r²SCAN gives tetragonal TaNb2Pd3 (P4/mmm, No. 123) an average volume per atom of 16 Å³/atom.